Calculations on PScZr in Pnma, orthorhombic with PBEsol yield an energy of formation of -1.1 eV per atom.

Calculations on InLi₂Mg₂ in R-3m, rhombohedral (wavelength: 300, thickness: 10) with PBEsol, from the optical spectrum yield a plasma energy of the free electrons of 5.15 eV.